{"formula": "the aqueous equilibrium [Mn(H2O)6]²⁺ + C3H4N2 ⇌ [Mn(C3H4N2)(H2O)5]²⁺ + H2O", "case": "ligand, in any protonation state: pyrazole", "xc": "ωB97M-V/C-PCM//B3LYP-D4 with no outer waters", "remark": "the same calculation in ωB97M-V/SMD missed its lab check", "log10 of the stability constant at 25 °C": 2.7}
{"formula": "complexation equilibrium [Ni(H₂O)₆]²⁺ + C₆H₁₂NO₄⁻ ⇌ [Ni(C₆H₁₂NO₄)(H₂O)₂]⁺ + 4 H₂O in water", "case": "ligand, in any protonation state: bicinate", "xc": "ωB97M-V/C-PCM//B3LYP-D4 with no outer waters", "remark": "the same calculation in ωB97M-V/SMD missed its lab check", "log10 of the stability constant at 25 °C": 21.5}
{"formula": "the aqueous equilibrium [Ru(H2O)6]³⁺ + C5HF6O2⁻ ⇌ [Ru(C5HF6O2)(H2O)4]²⁺ + 2 H2O", "case": "ligand, in any protonation state: hexafluoroacetylacetonate", "xc": "PBE0-D3(BJ)/SMD//B3LYP-D4 with no outer waters", "remark": "the same calculation in ωB97M-V/SMD missed its lab check; the method's mean absolute error on like measurements is 8.8 log units", "log10 of the stability constant at 25 °C": 16.4}
{"formula": "aqueous F⁻ association ([InF₃(H₂O)₄] + F⁻ = [InF₄(H₂O)₂]⁻ + 2 H₂O)", "xc": "PBE0-D3(BJ)/SMD//B3LYP-D4 with no outer waters", "remark": "the same calculation in ωB97M-V/SMD missed its lab check; the method's mean absolute error on like measurements is 8.8 log units", "log10 of the stability constant at 25 °C": 18.2}
{"formula": "reaction [Mn(NH₃)₃(H₂O)₃]²⁺ + NH₃ ⇌ [Mn(NH₃)₄(H₂O)₂]²⁺ + H₂O in aqueous solution", "xc": "PBE0-D3(BJ)/SMD//B3LYP-D4 with no outer waters", "remark": "the same calculation in ωB97M-V/SMD missed its lab check; the method's mean absolute error on like measurements is 8.8 log units", "log10 of the stability constant at 25 °C": 3.1}
{"formula": "Br⁻ binding to [Fe(H₂O)₆]³⁺ in water to give [FeBr(H₂O)₅]²⁺ and H₂O", "xc": "PBE0-D3(BJ)/SMD//B3LYP-D4 with no outer waters", "remark": "the same calculation in ωB97M-V/SMD missed its lab check; the method's mean absolute error on like measurements is 8.8 log units", "log10 of the stability constant at 25 °C": 12.7}
{"formula": "formation of [Pb(NH₂OH)₂(H₂O)₃]²⁺ from [Pb(NH₂OH)(H₂O)₅]²⁺ and NH₂OH with release of 2 H₂O in aqueous solution", "case": "ligand, in any protonation state: hydroxylamine", "xc": "PBE0-D3(BJ)/SMD//B3LYP-D4 with no outer waters", "remark": "the same calculation in ωB97M-V/SMD missed its lab check; the method's mean absolute error on like measurements is 8.8 log units", "log10 of the stability constant at 25 °C": 4.3}
{"formula": "[Cu(NO₃)(H₂O)₃](aq) + NO₃⁻(aq) ⇌ [Cu(NO₃)₂(H₂O)₂]⁻(aq) + H₂O", "case": "ligand, in any protonation state: nitrate", "xc": "LC-ωPBE-D3(BJ)/SMD//B3LYP-D4 with no outer waters", "remark": "the same calculation in ωB97M-V/SMD missed its lab check; the method's mean absolute error on like measurements is 8.8 log units", "log10 of the stability constant at 25 °C": -0.3}